First-principles data

alpha-quartz silicon dioxide (No. 154), P_Si–F_O complex, charge +1, spin 1/2, about C1 symmetry, nucleus: F with 1 Si at 1.59 Å, part of the defect, 2.87 Å from the atom with the most spin by HSE (remark: this charge is never the stable one; in a test radical the isotropic part was over 25% off the all-electron value) → principal fluorine-19 hyperfine coupling closest to zero 11.6 MHz, principal value of A(¹⁹F) with the second-largest magnitude 11.7 MHz, principal fluorine-19 hyperfine coupling of greatest magnitude 18.9 MHz, core contribution to the ¹⁹F Fermi-contact hyperfine coupling -0.34 MHz
β-Ga2O3 (C2/m), F on O's site next to N on O's site, charge +1, spin 1/2, on the O site with 3 Ga at a mean 1.91 Å and the O site with 3 Ga at a mean 1.87 Å, about C1 symmetry, nucleus: F with 2 Ga at 1.92 to 2.17 Å, part of the defect, 2.89 Å from the atom with the most spin by HSE (remark: in a test radical the isotropic part was over 25% off the all-electron value) → principal fluorine-19 hyperfine coupling closest to zero 8.99 MHz, principal value of A(¹⁹F) with the second-largest magnitude -9.56 MHz, principal fluorine-19 hyperfine coupling of greatest magnitude -9.93 MHz, core contribution to the ¹⁹F Fermi-contact hyperfine coupling -2.23 MHz